Calculated properties

formula, symmetry, case, theory, unit cell dimension a [Å], lattice parameter b [Å], unit-cell parameter c [Å], ⟨d⟩ from the doped site to its 12 NNs [Å], relative change in volume per atom [%]
MgHfB4, Pmmm, "Ti substituting for Hf, 25% Ti", r2SCAN meta-GGA, 3.103, 3.444, 5.350, 2.466, -1.736